Computed values

1. tetragonal SrPd2Au4 in I4/mmm, neutral missing palladium atom (VPd), 28 atoms per supercell: BLYP density of states within about 0.4 eV of the Fermi level 0.312 states/eV per atom
2. HfTi3C4 in Cmce: DFT (PBEsol) density of states within about 0.4 eV of the Fermi level 0.264 states/eV per atom, energy of mixing from TiC and HfC in the P63/mmc structure 35.39 meV/atom
3. orthorhombic NiAu4Cu3 in Pmmm, neutral copper-on-nickel antisite (CuNi), 32 atoms per supercell: DFT-LDA density of states within about 0.4 eV of the Fermi level 0.428 states/eV per atom
4. tetragonal PtPdSi in P4/nmm, neutral palladium-on-silicon antisite (PdSi), 24 atoms per supercell: DFT (PBEsol) density of states within about 0.4 eV of the Fermi level 0.364 states/eV per atom
5. Hf4Ti4Al15Ga in Cm, far pair: r²SCAN+SOC density of states within about 0.4 eV of the Fermi level 0.367 states/eV per atom
6. tetragonal Nb4O5 in P42/nmc, tungsten-on-niobium substitution (WNb), 1/16 substitution: DFT (PBEsol) density of states within about 0.4 eV of the Fermi level 0.285 states/eV per atom
7. trigonal Pd2Ge in P31m: AM05 density of states within about 0.4 eV of the Fermi level 0.240 states/eV per atom
8. Mg2Au9Zn in P4/mmm: HSEsol (remark: doubtful) density of states within about 0.4 eV of the Fermi level 0.230 states/eV per atom
9. Ba3Ta4O12 in Im-3m, Bi substituting for Ta, 1 in 8: DFT (r2SCAN) density of states within about 0.4 eV of the Fermi level 0.094 states/eV per atom
10. orthorhombic NbMoS2Se2 in Imm2, arsenic-on-sulfur substitution (AsS) (next to 3 Nb), 1/8 substitution: r²SCAN+D3(BJ) density of states within about 0.4 eV of the Fermi level 0.370 states/eV per atom
11. Li4Rh2AlGa in P-4m2: LAK density of states within about 0.4 eV of the Fermi level 0.298 states/eV per atom, energy of mixing from Li2RhGa and Li2RhAl in the F-43m structure -1.746 meV/atom
12. monoclinic Ti4Si3Ge in P2/m, neutral missing germanium atom (VGe), 32 atoms per supercell: HISS density of states within about 0.4 eV of the Fermi level 0.400 states/eV per atom
13. rhombohedral Pt2AgSn4 in R-3m: hybrid DFT (HSE06) density of states within about 0.4 eV of the Fermi level 0.305 states/eV per atom
14. Ga4AlPSb4 in R3m, Si substituting for Ga (site 3 of 4), 1 in 12: DFT (r2SCAN) density of states within about 0.4 eV of the Fermi level 0.179 states/eV per atom
15. trigonal Nb3Mn8Si in P3m1, neutral missing niobium atom (VNb) (next to 12 Mn, 3 Nb and 1 Si), 36 atoms per supercell: DFT (r2SCAN) (remark: doubtful) density of states within about 0.4 eV of the Fermi level 0.906 states/eV per atom, spin polarisation near the Fermi level -8.92 %, net spin moment of the cell 22.18 μB, largest spin moment on one atom 2.824 μB
16. monoclinic LaZnAl in C2/m: DFT (PBEsol) density of states within about 0.4 eV of the Fermi level 0.601 states/eV per atom, shear modulus (Hill average) 40.08 GPa, Young's modulus (Hill average) 97.93 GPa, Poisson's ratio (Hill average) 0.222, longitudinal speed of sound in a polycrystal 4.411 km/s, transverse speed of sound in a polycrystal 2.637 km/s
17. VCo7 in Fm-3m, Mn substituting for V, 1 in 4: DFT (r2SCAN) (remark: doubtful) density of states within about 0.4 eV of the Fermi level 0.719 states/eV per atom, spin polarisation near the Fermi level -56.02 %, net spin moment of the cell 46.1 μB, largest spin moment on one atom 3.589 μB
18. trigonal Ta2Mo2CN3 in P3m1: MS2 density of states within about 0.4 eV of the Fermi level 0.317 states/eV per atom
19. tetragonal ScPt9Sn2 in P4/mmm, bismuth-on-tin substitution (BiSn), 1/4 substitution: DFT (r2SCAN) density of states within about 0.4 eV of the Fermi level 0.410 states/eV per atom
20. monoclinic ZrSn3S5BrTe2 in Cm, two solute atoms far from each other: r²SCAN+SOC density of states within about 0.4 eV of the Fermi level 0.256 states/eV per atom
21. TaCo2Al in Fm-3m, La substituting for Ta, 1 in 8: mBEEF density of states within about 0.4 eV of the Fermi level 0.332 states/eV per atom, spin polarisation near the Fermi level 65.26 %, net spin moment of the cell 14.09 μB, largest spin moment on one atom 1.155 μB
22. tetragonal W2Ru5Ir in I4/mmm, copper-on-iridium substitution (CuIr), 1/4 substitution: DFT (r2SCAN) density of states within about 0.4 eV of the Fermi level 0.753 states/eV per atom
23. monoclinic Ni5Ga6 in C2/m, neutral missing nickel atom (VNi) (site 2 of 3), 33 atoms per supercell: GAM density of states within about 0.4 eV of the Fermi level 0.415 states/eV per atom
24. cubic Nb6FeRh in Pm-3, neutral iron-on-rhodium antisite (FeRh), 32 atoms per supercell: r²SCAN+rVV10 density of states within about 0.4 eV of the Fermi level 0.750 states/eV per atom
25. monoclinic La6P5S in C2/m: SG4 density of states within about 0.4 eV of the Fermi level 0.211 states/eV per atom
26. D019 MoIr3, silicon-on-iridium substitution (SiIr), 1/18 substitution: DFT (PBEsol) density of states within about 0.4 eV of the Fermi level 0.672 states/eV per atom
27. RuP in C2/m: DFT (PBEsol) density of states within about 0.4 eV of the Fermi level 0.482 states/eV per atom, shear modulus (Hill average) 43.52 GPa, Young's modulus (Hill average) 122.7 GPa, Poisson's ratio (Hill average) 0.409, longitudinal speed of sound in a polycrystal 5.873 km/s, transverse speed of sound in a polycrystal 2.304 km/s
28. NbSn5 in Pmma, neutral Sn vacancy (8-fold site), 24-atom cell: hybrid DFT (HSE06) density of states within about 0.4 eV of the Fermi level 0.401 states/eV per atom
29. FeCuSb2Te2 in Pmc21: DFT (r2SCAN) (remark: not the ground state) density of states within about 0.4 eV of the Fermi level 0.256 states/eV per atom, spin polarisation near the Fermi level -52.32 %, shear modulus (Hill average) 20.67 GPa, Young's modulus (Hill average) 54.41 GPa, highest zone-centre vibration of the computed cell 211.7 cm⁻¹, largest spin moment on one atom 2.889 μB
30. A15 Cr3Ge: TASK density of states within about 0.4 eV of the Fermi level 0.701 states/eV per atom
31. monoclinic SrCa3Au2Zn6 in Pm: DFT (PBEsol) density of states within about 0.4 eV of the Fermi level 0.558 states/eV per atom
32. L12 TaCo3, beryllium-on-cobalt substitution (BeCo), with 8.33% beryllium: TM density of states within about 0.4 eV of the Fermi level 0.835 states/eV per atom